{"compound": "CsKHgTe", "space_group": "F-43m", "method": "r2SCAN", "lowest zone-centre optic mode frequency (negative when imaginary) [cm^-1]": 35.12}
{"compound": "LiNbO3-type ZnGeO3", "system": "[1-100]–[11-20] shear strain: +1.8%", "method": "r2SCAN", "strain energy [meV per atom]": 1.183, "shear stress τ [GPa]": 2.221}
{"compound": "SrLuSb", "space_group": "I4/mmm, No. 139", "method": "HSE06", "formation energy from the elements [eV/atom]": -0.89}
{"compound": "InGa3AlP5", "space_group": "R3m, No. 160", "method": "r2SCAN", "calculated band gap [eV]": 1.52}
{"compound": "In5P4Sb", "space_group": "R3m", "method": "r2SCAN", "cell volume per atom [Å³ per atom]": 27.5}
{"compound": "YNbO4", "space_group": "P2_1/c, No. 14", "method": "MVS", "remark": "doubtful", "electron effective mass [m₀]": 0.72}
{"compound": "CsCd4P2As", "space_group": "P4/mmm, No. 123", "system": "in the CsMg4P2As lattice", "method": "SG4", "lowest zone-centre optic mode frequency (negative when imaginary) [cm^-1]": 42.14}
{"compound": "Zr8Co2NiPd", "space_group": "P422, No. 89", "method": "PBEsol", "lowest zone-centre optic mode frequency (negative when imaginary) [cm^-1]": 77.91}
{"compound": "KVCl6", "space_group": "F-43m", "method": "AM05", "cell volume per atom [Å³ per atom]": 30.7}
{"compound": "Ga2BN2Sb", "space_group": "Cm, No. 8", "method": "r2SCAN", "remark": "without LO-TO splitting", "ω_max(Γ) [cm^-1]": 1394}
{"compound": "Pb2Ge2PAs3", "space_group": "C2, No. 5", "system": "in the Cd2Ge2PAs3 lattice", "method": "BLYP", "near-Fermi-level density of states (DOS, window half-width ≈ 0.2 eV) [states/eV per atom]": 0.167}
{"compound": "MnN", "space_group": "P-62m, No. 189", "method": "LDA", "remark": "doubtful", "cell volume per atom [Å³ per atom]": 8.2}
{"compound": "Y2O2Se", "space_group": "P-3m1, No. 164", "system": "-1% uniaxial strain parallel to [11-20]", "method": "r2SCAN", "lowest zone-centre optic mode frequency (negative when imaginary) [cm^-1]": 139.0, "directionally averaged lattice thermal conductivity κ_L at room temperature [W/mK]": 15.45, "κ_ph(300 K) perpendicular to the c axis [W/mK]": 16.28, "c-axis lattice thermal conductivity at room temperature [W/mK]": 13.78, "orientation-averaged phonon thermal conductivity at room temperature for isotopically pure material [W/mK]": 16.12}
{"compound": "Zr3Nb3N4", "space_group": "R32, No. 155", "system": "in the Zr3Mo3N4 lattice", "method": "r2SCAN", "bulk resistivity at room temperature [μΩ·cm]": 97.9}
{"compound": "B3As2Sb", "space_group": "P3m1, No. 156", "method": "evGW0@r²SCAN", "calculated band gap [eV]": 1.31}
{"compound": "AlB2-type YSi2", "system": "+3.6% strain along the [1-100] axis, no transverse cell relaxation", "method": "HSE06", "remark": "doubtful", "strain energy [meV per atom]": 2.494}